LiIrS2 [R-3m] by hybrid DFT (HSE06) -> calculated min. direct gap 2.27 eV